Calculated properties

crystal  space group  case  functional  remark  result
Mo₂N  I4₁/amd  free-standing 1.12 nm thick (101) film, atomic layers: 18, termination: Mo on both faces, as-cut spacing to next Mo/N layer: 0.94 Å  RPBE on rescaled r2SCAN geometries  this method missed its lab check on elements' work functions  electron work function 3.73 eV
additional C atom in a-Ta₄N  -  in one cell, at the highest saddle of the easiest endless path, with nearby atoms Ta 2.03, Ta 2.04, Ta 2.25, Ta 2.26, Ta 2.28 Å away, without zero-point energy  RPBE on rescaled r2SCAN geometries  not checked against measurements; for H in metallic glasses such barriers are mostly above the measured ones; a learned potential made the glass  activation energy for carbon permeation per atom, relative to diamond 0.62 eV
wurtzite AlN  -  Hf–Ti complex (HfAl–TiAl), charge state -1, total spin 3/2, approximate point group C1  HSE06  the ground state is unsure  total aluminum spin population 0.35 electrons; total hafnium spin population 0.46 electrons; total nitrogen spin population 0.52 electrons; total titanium spin population 1.67 electrons
(111)-oriented bixbyite In₂O₃ with a bare surface  -  C atom (bonded to 3 H and C; 1.5 Å above the adsorbate-free surface's top heavy atom) of intact adsorbed Hf(NEtMe)4, adsorbed at an areal density of 0.56/nm²  PBEsol ΔSCF on r2SCAN+rVV10 geometries  its lab check passed, but had no case like this  EB(C 1s) (adsorbate-free surface E_vac = 0, calibrated to one experimental line) 290.37 eV
tetragonal rutile SnO₂  -  Cd at the Sn position (CdSn), charge +1, spin 3/2, about C1 symmetry, nucleus: Sn with 6 O at 2.05 to 2.07 Å, 3.77 Å from the atom with the most spin, mean of 2 alike  HSE06  the isotropic part lacks core polarization  a_iso(¹¹⁹Sn) 48.8 MHz; A_dip(¹¹⁹Sn) (A∥ = A_iso + 2A_dip) -1.06 MHz
zinc-blende BP  F-43m  Mo on B's site, charge +1, 2 unpaired electrons  r2SCAN + T-matrix  not checked against measurements; leaves out scattering by the defect's spin or reorientation  lowest phonon scattering resonance frequency (sharp or broad) from phase-shift analysis 3.3 THz
single ZrSe₂ sheet on a polar monolayer In₂S₃ substrate of the α-In₂Se₃ structure type  -  1×1/1×1 interface, polar sheet strained to commensurability, its P toward ZrSe₂, contact on its CN = 4 side  HSE06-D3(BJ) on r2SCAN+rVV10 geometries  not checked against measurements  electrostatic potential jump across the slab, top minus bottom vacuum 1.721 V
supported Fe5 cluster on low-cristobalite SiO₂(101) covered with OSiMe3 at 2.4 groups/nm² and OH at 2.4 groups/nm²  -  minimum-energy configuration found, non-reacted with the surface  r2SCAN+rVV10  this method missed its lab check; may include a change of the surface itself; an atom lies within the surface; includes the cost of raising sunken adatoms to the surface; rests on an intact structure that is metastable against reacting with the surface  per-atom dissociation energy of the supported cluster into isolated adatoms 1.76 eV; energy required to detach a single atom from the cluster onto the bare surface as an isolated adatom 2.54 eV
O_i close to the Si(001)–SiO₂ boundary  -  0.4 Å on the Si side of interface 1, coordinated by 2 Si at charge +2 and by 2 Si at charge -2  r²SCAN  one site in one model; includes a wider rearrangement of the stack; its rebonding leaves an atom further out short of a bond; the defect moves or rebonds away from this site; the same calculation in HSE06 missed its lab check  effective U for charge state -1 -1.79 eV
the reaction H2* + Cl* → HCl* + H* on Al-terminated Al3Ta(110) precovered with 8.6 Cl per nm²  -  1.4 nm² cell  r2SCAN+rVV10//rev-vdW-DF2  not checked against measurements; the surface itself rearranges; an adsorbed state may be short-lived; the layer rearranges into a lower form than its reference; the layer has a lower arrangement that the search missed; may include a further rebuilding of the surface  ΔE_rxn (species adsorbed separately) 0.04 eV
uncovered (111) face of aluminum  -  C atom (in C11H10Co2O5; bonded to H, C and 2 Co) of the adsorbed product of the step CCTBA → CO* + C11H10Co2O5* (CCTBA dissociates at its Co-C bond), adsorbed at an areal density of 0.91/nm²  r2SCAN on r2SCAN+rVV10 geometries  the product may have lower forms; a charge-transfer final state, so the main line may lie higher  C Bader charge (core-hole state, incl. hole charge) -1.24 e; gain in QTAIM electron population of the adsorbate due to the core hole (exaggerates the charge transfer) 0.81
Al₃Ru₂  I4/mmm  interstitial Ar (Arᵢ) diffusion, easiest diffusion direction, lying in (001)  r2SCAN+rVV10 + harmonic transition-state theory on rescaled r2SCAN geometries and vibrations  not checked against measurements; the small cell strains the interstitial, raising its energy; the small cell strains the saddle, raising its energy; a lower path may have been missed; most of the impurity would be trapped at vacancies, so a measured diffusivity would be lower  log₁₀ D (D in m²/s) at 100 °C -16.8; log₁₀ D (D in m²/s) at 400 °C -12.3; log₁₀ D (D in m²/s) at 800 °C -10.2; activation energy for diffusion from the Arrhenius slope at 400 °C 0.74 eV; log₁₀[D₀/(m² s⁻¹)] at 400 °C -6.7
Al₃GaP₄  P4̄3m  Ta at the Al position (TaAl), alloy with ordered site occupancies  DD-RSH-CAM  -  PL band width W(300 K) for hole capture by the 0 state 0.23 eV
formation of 2 NH₂* from N₂H₄* on Mo(321) at a precoverage of 12.6 NH nm⁻²  -  1.11 nm² surface supercell  r2SCAN+rVV10//rev-vdW-DF2  not checked against measurements  ΔE_rxn (species adsorbed separately) -4.31 eV
amorphous In-Zn oxide (In:Zn = 1:3)  -  Zn atom (bonded to 4 O; 3.19 Å from the defect) at an O vacancy holding one H (charge +1; as H on metal; the missing O was bonded to 2 In and 2 Zn; nearest metals Zn at 1.9 Å, Zn at 2.2 Å, In at 2.4 Å, In at 2.4 Å and Zn at 3.1 Å)  r²SCAN  not checked against measurements; a learned potential made the glass; without the cell's charged background, about 0.2 eV higher per unit of positive charge; with the core hole its sign may differ  Zn 1s binding energy shift in the initial-state approximation, relative to the Zn mean in the pristine film 0.22 eV; ΔEB(Zn 1s, initial state) with respect to the same site in the defect-free cell 0.06 eV
beta-Si₃N₄  -  Mg–Si complex (MgSi–SiN), q = 0, S = 1/2, 3-fold coordinated N site with a mean Si–N distance of 1.73 Å, approximate Cs symmetry  HSE06  -  total magnesium spin population 0.13 electrons; total nitrogen spin population 0.28 electrons; total silicon spin population 0.59 electrons
Nb monomer on bare TaC(100)  -  -  transition-state theory on rev-vdW-DF2 with r2SCAN+rVV10's prefactor  the same calculation in r2SCAN+rVV10 missed its lab check on barriers  rate constant k_hop(25 °C) per path, easiest direction 1.8e+09 s⁻¹; rate constant k_hop(100 °C) per path, easiest direction 7e+09 s⁻¹; rate constant k_hop(250 °C) per path, easiest direction 3.4e+10 s⁻¹; rate constant k_hop(400 °C) per path, easiest direction 8e+10 s⁻¹
gaseous InMe2(OiPr)  -  name: isopropoxodimethylindium  G0W0@ωB97X-D3(BJ)//ωB97X-D3(BJ)  not checked against measurements  binding energy of occupied level 14, counted from the highest, with levels of like energy grouped 23.4 eV; binding energy of occupied level 15, counted from the highest, with levels of like energy grouped 24.1 eV; binding energy of occupied level 16, counted from the highest, with levels of like energy grouped 24.2 eV; binding energy of occupied level 17, counted from the highest, with levels of like energy grouped 24.4 eV; binding energy of occupied level 18, counted from the highest, with levels of like energy grouped 29.2 eV
ZrHfO₄  Pc  Al–N complex (AlHf–NO), polar orthorhombic phase, Hf and Zr in alternate (001) planes, charge +3, spin 1/2, on the O site with 2 Hf and 1 Zr at a mean 2.11 Å, about C1 symmetry, nucleus: Al with 4 O at 1.79 to 1.89 Å, 1 N at 1.94 Å, 1 Hf at 2.91 Å and 1 Zr at 2.93 Å, part of the defect, 1.94 Å from the atom with the most spin  DD-PBE0 on HSE06 geometries  the isotropic part lacks core polarization  isotropic ²⁷Al HFCC 33.9 MHz; ²⁷Al dipolar hyperfine coupling b (A∥ = a_iso + 2b) 5.20 MHz
O_i point defect near the interface of a-HfO₂ on a-In₂O₃  -  2.4 Å from interface 1 inside amorphous HfO₂, coordinated by 1 Hf + 2 O in the +2 charge state and by 2 Hf + 2 In in the -2 state  HSE06  one site in one model; a metastable level; the defect moves or rebonds away from this site; this method missed its lab check; includes rebonding  unrelaxed trap level (-1 → -2, initial-state geometry) above the valence band top of amorphous In₂O₃ 2.57 eV; E_relax after vertical transition (-1 → -2) 1.58 eV; ΔQ between the relaxed geometries of charge states -1 and -2 12.9 amu^½ Å
4H-SiC  P6₃mc  B–C complex (BSi–CSi), 4H polytype, charge 0, C1 symmetry, local vibrational mode: the highest of 5 found about its light atoms, mostly of atoms other than the defect's C and B, in a phonon gap  r²SCAN  further local modes may be missing  squared amplitude of the normalized mass-weighted eigenvector on a C atom 1.65 Å from the defect B 0.03
Al2SbAs  P-4m2  Ru on Al's site, an ordered alloy  r2SCAN+rVV10 with HSE06 band edges  -  upper limit of the stable charge-state range 1 e; q_min (lowest stable charge state) -1 e
a free-standing (100) film of 6 cation layers cut from antipolar orthorhombic (Pbca) ZrO2  -  indexed on a 10.1 × 5.3 × 5.1 Å cell, with 2 × (O added as a peroxide) on each face per 27 Å² cell  LDA on r2SCAN+rVV10 geometries  not checked against measurements; the bare film is only metastable  energy to add oxygen from O₂ to the adsorbate-free film as peroxide, per added atom (negative if downhill) -0.224 eV
clean anatase TiO₂(101) surface  -  Cl atom (bonded to Si, and to Ti of the surface; one of 2 alike) of intact adsorbed SiHCl3, adsorbed at an areal density of 0.86/nm²  r2SCAN ΔSCF on r2SCAN+rVV10 geometries  its lab check passed, but had no case like this; at best metastable, as a reacted form is lower  EB(Cl 2p3/2) (adsorbate-free surface E_vac = 0, calibrated to one experimental line) 206.01 eV
isolated Co adatom on Cu(110)  -  -  PBEsol  the same calculation in r2SCAN+rVV10 missed its lab check on barriers; the adatom is metastable, as it's lower once it enters or rearranges the surface  surface exchange barrier 0.370 eV
thermal Ni(iPr-dad)2/H₂ ALD process for Ni on Ni(111)  -  doses: 10 Pa for 2 s then 100 Pa for 10 s, with 5 s purges, iPr-dad: 1,4-diisopropyl-1,4-diazabutadiene  a mean-field microkinetic model on rev-vdW-DF2 (worse than guessing on published processes)  this model missed its lab check; the model has no sink for the precursor's carbon, so any that stays limits growth; self-limited growth  net Ni gain per ALD cycle at a substrate temperature of 300 °C 1.1 atoms/nm²; net Ni gain per ALD cycle at a substrate temperature of 400 °C 1.1 atoms/nm²
the gas-phase ligand exchange Ti(CH3)Cl3 + Al(N(CH3)2)3 → Ti(N(CH3)2)Cl3 + Al(N(CH3)2)2(CH3)  -  -  ωB97X-D3(BJ)  -  entropy of the singlet transition state relative to the separated reactants at 298 K and 1 bar -223.4 J/(mol K); zero-point energy of the singlet transition state relative to the separated reactants 12.2 kJ mol⁻¹
fluorinated monoclinic HfO2(001), with 7.6 bridging F per nm², then modified (added HF: 0.9 per nm²)  -  recoil ejection of H from the surface, H atom 0.04 Å below the topmost atom, with 1 H-O bond to the surface, recoil along the outward surface normal, 1.06 nm² cell, 0 K  r²SCAN  not checked against measurements  single-point removal energy of neutral H with no geometry optimization 5.41 eV
Al(acac)I2 on the Al-terminated Ni₂Al₃(101̄1) surface  -  acac: acetylacetonate  detailed balance with unit sticking on rev-vdW-DF2  this method missed its lab check on binding energies; some starts fell apart, so it may be short-lived  log10 of the desorption rate constant in s⁻¹ at 200 °C -10.6; log10 of the desorption rate constant in s⁻¹ at 300 °C -5.3; log10 of the desorption rate constant in s⁻¹ at 400 °C -1.6
HfSiO₄  I4₁/amd  Al–Al complex (AlSi–AlSi), most stable configuration of each charge state  DD-r2SCAN  the pair may not be bound; not checked against measurements  (0/2-) level relative to the valence band maximum 1.83 eV; pressure derivative of the (0/-2) level position above the valence-band maximum 7 meV/GPa; pressure coefficient of the (0/-2) transition level relative to the conduction band, as depth below the CBM 17 meV/GPa
amorphous Ga-Zn-O with Ga:Zn = 1:5  -  Ga atom (neighbours O at 1.82, 1.83 and 1.85 Å; nearest metal Zn at 2.68 Å; 2.71 Å from the defect) at an O vacancy holding one H (charge 0; as H on metal; the missing O was bonded to 1 Ga and 2 Zn; nearest metals Zn at 1.8 Å, Zn at 2.1 Å, Zn at 2.7 Å, Ga at 2.7 Å and Zn at 2.8 Å)  HSE06 on r2SCAN geometries  a learned potential made the glass; this form is never the stable one in HSE06  s-channel spin population in the atom's projector augmented-wave sphere 0.047 electrons; p component of the local spin magnetization in the PAW sphere 0.070 electrons; d contribution to the atomic spin moment inside the PAW sphere 0.025 electrons
gaseous InMe2(NCO)  -  name: (isocyanato)dimethylindium  binary-encounter-Bethe (BEB) theory on G0W0 levels//ωB97X-D3(BJ)  not checked against measurements  electron energy E_max at peak ionization cross section 81 eV